Simulation summary

BiCaBaPO₆ [R3, No. 146] by SOGGA11 (remark: doubtful) -> CBM effective mass 0.53 m0
ZrLi₂RbCsSe₄ [P2, No. 3] by r²SCAN (remark: doubtful) -> CBM effective mass 1.30 m0
Pb₂BO₃Br [P321, No. 150] by optB88-vdW -> CBM effective mass 1.02 m0
B₅N₃P₂ [Imm2, No. 44] by TASK -> CBM effective mass 0.38 m0
ThAgLiK₂O₄ [Cm, No. 8] by GGA-PBEsol -> CBM effective mass 0.76 m0
Fe₂NaIO₆ [R3, No. 146] by GGA-PBEsol (remark: doubtful) -> CBM effective mass 3.31 m0
AuCa₂N [R3m, No. 160] by GGA-PBEsol -> CBM effective mass 0.14 m0
Mn₂Sr₂OS₂F₂ [I4/mmm, No. 139] by HISS -> CBM effective mass 0.60 m0
PbSb₂O₆ (lead metaantimonate) [C2/m, No. 12] by r²SCAN -> CBM effective mass 0.49 m0
Gd3Sc3TeO12 [R3] by HSE -> CBM effective mass 0.82 m0
ordered Ga₀.₅Al₀.₅BP₂ [Amm2, No. 38] by r²SCAN (remark: doubtful) -> CBM effective mass 0.37 m0
CdBa₂O₃ [Immm, No. 71] by GGA-PBEsol -> CBM effective mass 0.35 m0
HgPtNbLi [F4̄3m, No. 216] by rSCAN -> CBM effective mass 1.90 m0
ordered BaCaSi₀.₅Ge₀.₅O₄ [Pm, No. 6] by GGA-PBEsol -> CBM effective mass 0.49 m0
KHCl₂ [R3̄m, No. 166] by GGA-PBEsol -> CBM effective mass 0.51 m0
Sr3VPO8 [R3m] by HISS -> CBM effective mass 4.60 m0